Calculated properties

Ga3SbN3As [P3m1] / DFT-r2SCAN / lowest q = 0 optical phonon frequency ν_opt (minus sign if imaginary) 38.65 cm-1
VMnIn [#107] / MACE-MPA-0 (machine-learned potential) / bulk modulus K 106 GPa
SnV₂O₆ [#15] / DFT-PBEsol / lowest q = 0 optical phonon frequency ν_opt (minus sign if imaginary) 66.65 cm-1
RbScGeBr₆ [#149] / PET-OMat-S (machine-learned potential) / V/N 38.0 A^3/atom
YGaSe2 [R-3m] / DFT-r2SCAN / V/N 26.5 A^3/atom
Ca₂MgO₃ [#71], under 1.5 GPa / CAM-B3LYP / calculated energy band gap 9.15 eV
Sc₃YO₆ [#148] / DFT-r2SCAN / static dielectric constant κ 17.0
SiO2 [I-42d] / DFT-r2SCAN / relative total energy (C2221 phase taken as zero) -2.80 meV atom⁻¹
In5NP2As2 [R3m], at 3 GPa / HSEsol / calculated energy band gap 0.00 eV
Cu2SnCl6 [R3] / HSE06+D3(BJ) / calculated smallest direct gap 2.418 eV
ZnAlInO₄ [#74] / DFT-r2SCAN / V/N 11.1 A^3/atom
SnGe₃Se₂STe [#6] / DFT-HSE06 / calculated energy band gap 0.90 eV
RbMg₄Sb₃ [#166] / DFT-PBEsol / lowest q = 0 optical phonon frequency ν_opt (minus sign if imaginary) 47.35 cm-1
K2NiF4-type C2S [#139], biaxial ε∥ = +1%, (100) plane / DFT-HSE06 / calculated energy band gap 6.10 eV
K2NaI2Br [Immm] / vdW-DF / conduction-band effective mass 0.35 m₀
ordered Ba₀.₇₅Sr₀.₂₅ [#187] / SevenNet-0 (machine-learned potential) / lowest q = 0 optical phonon frequency ν_opt (minus sign if imaginary) 23.90 cm-1